Simulation summary

Au₄Rb₄SSe₃ (space group Imm2) was studied in r2SCAN, where its electron band mass equals 0.40 m_e. Within optB88-vdW, ZrSe2Cl2 (space group P-1) (remark: doubtful) is found to have an electron band mass of 2.16 m_e. CaPbCl₄ (calcium lead chloride) (space group P4/mmm) was studied in rSCAN, where its electron band mass equals 0.44 m_e. Within LDA, SrMgTe2 (space group R-3m) is found to have an electron band mass of 0.28 m_e. CsRbOsO4 (space group I-4) was studied in LDA, where its electron band mass equals 2.73 m_e. Within PBEsol, AuGaS₂ (gold gallium sulfide) (space group P4₂/m) is found to have an electron band mass of 0.99 m_e. CsF₂H (space group R3̄m) was studied in SCAN+rVV10, where its electron band mass equals 0.57 m_e. K2Li4AsSb (space group Pmm2) was studied in r²SCAN+SOC, where its electron band mass equals 0.27 m_e. Al₂BaMoO₉Sr₂ (space group P3̄m1) was studied in PBEsol, where its electron band mass equals 0.98 m_e. Hg₂SeTe₃Zn₂ (space group Pmm2) was studied in r2SCAN, where its electron band mass equals 0.04 m_e. Within r²SCAN+D3(BJ)-ATM, KCaBiI₆ (potassium calcium bismuth iodide) (space group P312) is found to have an electron band mass of 1.06 m_e. Cs₃FH₂ (space group Immm) was studied in r²SCAN+D3(BJ) (remark: doubtful), where its electron band mass equals 0.76 m_e.